Calculated properties

Crystal; Symmetry; System; Functional; Result
TaMo₂Se₂Te₄; P3m1; neutral molybdenum-on-tantalum antisite, 36-atom cell; r2SCAN+rVV10; near-Fermi-level density of states (DOS, window half-width ≈ 0.4 eV) 0.464 states/eV per atom
TiRu₂Pt₂Al₃; P4mm; substitutional gold on the ruthenium site (next to 4 Al, 1 Pt, 5 Ru and 4 Ti), 1 in 8; r2SCAN+SOC; near-Fermi-level density of states (DOS, window half-width ≈ 0.4 eV) 0.372 states/eV per atom
Mg₄AuCu; I422; substitutional manganese on the copper site, 1 in 4; r2SCAN+rVV10; "near-Fermi-level density of states (DOS, window half-width ≈ 0.4 eV) 0.373 states/eV per atom; spin polarization ratio near the Fermi energy -8.34 %; highest spin moment of any atom 4.008 Bohr magnetons"
V₅PtC₂; Immm; -; DFT-HSE06; near-Fermi-level density of states (DOS, window half-width ≈ 0.4 eV) 0.550 states/eV per atom
CaCu2Al; P63/mmc; neutral Cu vacancy, 32-atom cell; DFT-r2SCAN; near-Fermi-level density of states (DOS, window half-width ≈ 0.4 eV) 0.443 states/eV per atom
Hf8C3N3S2; P-3m1; neutral C vacancy (site 1 of 2), 48-atom cell; DFT-r2SCAN; near-Fermi-level density of states (DOS, window half-width ≈ 0.4 eV) 0.253 states/eV per atom
Ta₃W₂N₅; P6̄m2; neutral missing nitrogen atom (site 2 of 3), 40-atom cell; HISS; near-Fermi-level density of states (DOS, window half-width ≈ 0.4 eV) 0.226 states/eV per atom
Ti₅GeSi₂; Fmmm; neutral missing titanium atom (11-fold site), 32-atom cell; DFT-HSE06; near-Fermi-level density of states (DOS, window half-width ≈ 0.4 eV) 0.692 states/eV per atom